When Ag2TeBr6 (space group R-3) is calculated with r2SCAN+D4, the effective mass of electrons is 2.46 m_e.
We ran r2SCAN on Zn3Li3Sb2As (space group Imm2, No. 44) and found that its effective mass of electrons is 0.11 m_e.